According to DD-r2SCAN, platinum in an interstitial position (Ptᵢ) in zinc-blende GaAs (space group F-43m, #216) (net magnetization 1 μB (q = +1), 0 μB (q = 0)) has an offset ΔQ of the potential energy curve minima for charge states +1 and 0 of 5.37 amu^½ Å and a maximum ionic displacement between the +1 and 0 charge states of 0.29 Å.
According to DD-r2SCAN, Bi on Si's site next to interstitial C in diamond cubic Si (space group Fd-3m) (net spin 0 μB at charge +1 and 1 μB at charge 0, in a metastable form at charge 0) has an offset ΔQ of the potential energy curve minima for charge states +1 and 0 of 1.65 amu^½ Å and a maximum ionic displacement between the +1 and 0 charge states of 0.25 Å.
At the HISS level, the magnesium–hydrogen complex (Mg(Al)–Hᵢ) in alpha-Al₂O₃ (total magnetic moment 0 μB for q = 0 and 1 μB for q = -1, metastable configuration at q = 0) (remark: one charge is never the lowest (negative U)) shows an offset ΔQ of the potential energy curve minima for charge states 0 and -1 of 2.23 amu^½ Å and a maximum ionic displacement between the 0 and -1 charge states of 1.03 Å.
At the HISS level, arsenic replacing zinc (AsZn) in wurtzite ZnO (net magnetization 1 μB (q = +2), 0 μB (q = +1)) (remark: one charge is never the lowest (negative U)) shows an offset ΔQ of the potential energy curve minima for charge states +2 and +1 of 7.16 amu^½ Å and a maximum ionic displacement between the +2 and +1 charge states of 1.20 Å.
According to HSE, C on O's site in hexagonal La2O3 (space group P-3m1) (net spin 1 μB at charge -1 and 0 μB at charge -2) has an offset ΔQ of the potential energy curve minima for charge states -1 and -2 of 2.22 amu^½ Å and a maximum ionic displacement between the -1 and -2 charge states of 0.06 Å.
At the HSE level, the magnesium–hydrogen complex (Mg(Hf)–Hᵢ) in m-HfO₂ (net magnetization 0 μB (q = +1), 1 μB (q = 0)) (remark: one charge is never the lowest (negative U)) shows an offset ΔQ of the potential energy curve minima for charge states +1 and 0 of 4.12 amu^½ Å and a maximum ionic displacement between the +1 and 0 charge states of 0.65 Å.
At the HSE level, the arsenic–boron complex (AsSi–BC) in 4H-SiC (on the quasi-cubic site of C and the quasi-cubic site of Si, net spin 1 μB at charge +1 and 0 μB at charge 0) shows an offset ΔQ of the potential energy curve minima for charge states +1 and 0 of 0.75 amu^½ Å and a maximum ionic displacement between the +1 and 0 charge states of 0.06 Å.
At the HSE level, N on B's site in h-BN (space group P63/mmc) (net spin 0 μB at charge 0 and 1 μB at charge -1) (remark: the same atoms are lower as another defect) shows an offset ΔQ of the potential energy curve minima for charge states 0 and -1 of 3.27 amu^½ Å and a maximum ionic displacement between the 0 and -1 charge states of 0.62 Å.
According to HISS, the germanium–magnesium complex (GeC–MgC) in C (space group Fd-3m, #227) (net magnetization 1 μB (q = -1), 0 μB (q = -2)) (remark: it has rearranged away from the named sites; the pair isn't bound at some charges) has an offset ΔQ of the potential energy curve minima for charge states -1 and -2 of 0.96 amu^½ Å and a maximum ionic displacement between the -1 and -2 charge states of 0.12 Å.
At the HSE06+D3(BJ) level, interstitial oxygen near the interface between amorphous HfO₂ and monolayer MoS₂ (0.4 Å into the monolayer MoS2 from interface 1, bonded to 3 Hf at charge +1, bonded to 3 Hf at charge -2) (remark: one site in one model; one charge is only metastable; includes a wider rearrangement of the stack; the defect moves or rebonds away from this site; not converged with the cell's size; its depth differs with its charge; this method missed its lab check; includes rebonding) shows a total mass-weighted displacement, 0/-1 of 15.3 amu^½ Å.
According to HSE06+D3(BJ), interstitial H near the interface of amorphous SiO2 on monolayer MoS2 (5.1 Å into the amorphous SiO2 from interface 2, bonded to 1 O at charge +1, bonded to 1 Si at charge -1) (remark: one site in one model; a metastable level; its depth differs with its charge; this method missed its lab check; includes rebonding) has a total mass-weighted displacement, 0/-1 of 10.6 amu^½ Å.
At the HSE level, V_Ga close to the coherent Al₀.₂₅Ga₀.₇₅N/GaN(0001) heterointerface, Al₀.₂₅Ga₀.₇₅N strained to GaN (GaN side of interface 1, the Ga-face (0001) of GaN facing Al₀.₂₅Ga₀.₇₅N, 6.2 Å in, 4 N neighbours) (remark: one site in one model; the defect moves or rebonds away from this site; this method missed its lab check; includes rebonding) shows a total mass-weighted displacement, +3/0 of 11.7 amu^½ Å.